α-cristobalite SiO<sub>2</sub>(101) slab bearing 4.9 single silanols (≡Si-OH) per square nanometer of surface, band of the C-H stretch of CH3 bonded to N (one mode per cell) at the reacting site after the step Hf-O-H* + Hf(NMe2)4 → Hf-O-Hf(NMe2)3* + HNMe2 (earlier: HfCl4 binds at O-H and loses Cl as HCl, then H2O replaces the grafted group's Cl with OH, releasing HCl (three times)), 1.6 nm² cell
functional: rev-vdW-DF2
remark: such values missed their lab check in r2SCAN+rVV10; the product may have lower forms
harmonic wavenumber: 2932 cm-1